{"formula": "Pb4SnS4Te", "sg": "R3m", "xc": "HSE06", "computed minimum direct energy gap [eV]": 0.569}